DFT results

Calculations on Na3ScZrSe5 (Cm) (gap: HSE06, wavelength: 589, thickness: 500) with r2SCAN yield a theoretical Kane energy parameter of the lowest vertical band-to-band transition of 0.13 eV.